amorphous SiO2 with 4.1 OH per nm², bis(ethylcyclopentadienyl)ruthenium adsorbed on a full inhibitor layer of trimethoxy(propyl)silane (bound by Si(nPr)(OMe)3 + H* → SiC5H13O2* + CH4O; 2.8 per nm²), less one molecule per cell,, 1.45 nm² cell / transition-state theory on optB88-vdW//r²SCAN+rVV10 (remark: not checked against measurements; one patch of a glass that a learned potential made; the slab has a lower form; with estimated vibrations) / Arrhenius activation energy of molecular desorption (250 °C): 0.99 eV / log10 of the rate constant of molecular desorption in s⁻¹ (150 °C): 6.4 / log10 of the rate constant of molecular desorption in s⁻¹ (250 °C): 8.7 / log10 of the rate constant of molecular desorption in s⁻¹ (350 °C): 10.2